First-principles data

Q: What does r2SCAN+rVV10 + harmonic transition-state theory on rescaled rev-vdW-DF2 geometries and vibrations give for hydrogen in-diffusion at Mo(111) (H coverage 9.7 nm⁻² (5 atoms/cell), the most weakly held atom hopping from its lowest-energy site in the top 2.15 Å to its lowest-energy site 2.15–4.3 Å down, the rest remaining on the surface, no tunneling) (remark: not checked against measurements)?
A: The base-10 logarithm of the rate constant in s⁻¹ at 200 °C is 11.4, the base-10 logarithm of the rate constant in s⁻¹ at 300 °C is 11.7 and the base-10 logarithm of the rate constant in s⁻¹ at 400 °C is 12.0.

Task: estimate the rev-vdW-DF2 + harmonic transition-state theory result for sulfur in-diffusion at the stepped Ru(101̄5) surface (starting at the energetically preferred surface site and ending at the preferred site in the first 2.15 Å below the surface, 1.0 S atoms/nm²) (remark: not checked against measurements; the saddle leads to a state with a displaced host atom).
Answer: base-10 logarithm of the rate constant in s⁻¹ at 200 °C -38.6, base-10 logarithm of the rate constant in s⁻¹ at 300 °C -29.8 and base-10 logarithm of the rate constant in s⁻¹ at 400 °C -23.5